DFT results

molysite (FeCl3) (space group R-3)
functional: r2SCAN+U+rVV10
high-frequency edge of the phonon DOS: 346 cm-1
highest zone-center longitudinal optical phonon frequency: 339 cm-1
DOS-weighted average phonon frequency ωav: 187 cm-1
Debye temperature from the mean phonon frequency: 359 K
largest phonon band gap: 0 cm-1
energy of zero-point lattice vibrations: 34.8 meV per atom
experiment: Debye temperature 225 K (effective value, from Fe-57 recoil-free fraction, Mössbauer Debye-Waller factor)

AsSe₃Si (space group R3̄), electrons
functional: r2SCAN with spin–orbit coupling
S (900 K, doping 1e+18 cm⁻³): -718 uV/K
S (900 K, doping 1e+19 cm⁻³): -524 uV/K
S (900 K, doping 1e+20 cm⁻³): -327 uV/K
S (900 K, doping 1e+21 cm⁻³): -143 uV/K

monoclinic silver antimony sulfide (space group C2/c)
functional: r2SCAN
static dielectric constant ε0: 15

HgCdS2 (space group P3m1)
functional: r2SCAN+rVV10
dω/dP of the highest-frequency phonon: 7.1 cm-1/GPa
Grüneisen parameter γi of the highest-wavenumber mode: 1.49
lowest mode Grüneisen parameter γi, excluding modes below 50 cm-1: 1.0
bulk modulus: 62 GPa

LaNiO₆Te (space group C2)
functional: r2SCAN+U and HSE06
remark: signs depend on the cell's orientation
piezoelectric polarisation per unit strain, e14: -0.19 C/m2
piezoelectric polarisation per unit strain, e16: -0.62 C/m2
piezoelectric polarisation per unit strain, e21: -0.32 C/m2
piezoelectric polarisation per unit strain, e22: 0.61 C/m2
piezoelectric polarisation per unit strain, e23: 0.34 C/m2
piezoelectric polarisation per unit strain, e25: 0.33 C/m2

CuSeO4 (space group Pnma)
functional: r2SCAN
formation energy: -0.7 eV atom⁻¹
experiment: CuSeO4 (phase not stated): formation enthalpy -114.36 kcal/mol (298 K)

AgCu₂Se₄Ta (space group P4̄2m), T/K = 600
functional: r2SCAN+rVV10
κ_lat (a axis): 2.0 W/mK
lattice contribution to the b-axis thermal conductivity: 2.0 W/mK
κ_lat (c axis): 1.3 W/mK

CaCuScSe3 (space group P21/m), holes
functional: r2SCAN with spin–orbit coupling
remark: The undoped crystal's own electrons and holes change the coefficient by 10 μV/K or more up to 10¹⁸ per cm³ at 600 K and up to 10¹⁹ at 900 K, and the second set's often at heavier doping and lower temperature too. Those values, of which some even have their sign reversed, hang on the gap, and on giving electrons and holes the same relaxation time. r2SCAN usually makes a gap too narrow. HSE06 gives these bands a gap of 1.21 eV
S (600 K, doping 1e+18 cm⁻³): 352 uV/K
S (600 K, doping 1e+19 cm⁻³): 438 uV/K
S (600 K, doping 1e+20 cm⁻³): 246 uV/K
S (600 K, doping 1e+21 cm⁻³): 52 uV/K

BaCaO₈Se₂ (space group R3̄)
functional: r2SCAN
average frequency weighted by the Ba partial VDOS: 81 cm-1
average frequency weighted by the Ca partial VDOS: 208 cm-1
average frequency weighted by the Se partial VDOS: 335 cm-1
average frequency weighted by the O partial VDOS: 435 cm-1

BaCa₂Mo₂O₁₂Sr₃ (space group R3m), holes
functional: HSE06 with spin–orbit coupling
maximum power factor divided by relaxation time at 300 K: 28 ×10¹⁰ W/(m K² s)
maximum power factor divided by relaxation time at 600 K: 45 ×10¹⁰ W/(m K² s)
maximum power factor divided by relaxation time at 900 K: 53 ×10¹⁰ W/(m K² s)

Ba₂Cu₂S₅Zr (space group C2/m)
functional: r2SCAN
average on-site force constant of Ba: 73 N/m
average on-site force constant of Cu: 68 N/m
average on-site force constant of Zr: 126 N/m
average on-site force constant of S: 112 N/m

Cu₃F₂O₂ (space group P2₁/c)
functional: r2SCAN
average on-site force constant of Cu: 216 N/m
average on-site force constant of O: 239 N/m
average on-site force constant of F: 78 N/m

Cd3BeSe4 (space group P-43m), holes
functional: r2SCAN with spin–orbit coupling
S (600 K, doping 1e+18 cm⁻³): 702 uV/K
S (600 K, doping 1e+19 cm⁻³): 504 uV/K
S (600 K, doping 1e+20 cm⁻³): 310 uV/K
S (600 K, doping 1e+21 cm⁻³): 148 uV/K

Fe2P-type barium iodide, holes
functional: r2SCAN with spin–orbit coupling
S (300 K, doping 1e+18 cm⁻³): 606 uV/K
S (300 K, doping 1e+19 cm⁻³): 409 uV/K
S (300 K, doping 1e+20 cm⁻³): 222 uV/K
S (300 K, doping 1e+21 cm⁻³): 63 uV/K

GaH₂K (space group Cmcm)
functional: r2SCAN
frequency of the most intense IR-active phonon: 1540 cm-1
intensity of the strongest IR band: 1562 km/mol
combined IR intensity of all vibrational modes: 4144 km/mol
max. polar LO freq.: 1653 cm-1

PtSSi (space group Pca2₁)
functional: HSE06 with spin–orbit coupling
Seebeck coefficient at zero doping and 900 K with 1/τ(E) ∝ DOS(E): -799 uV/K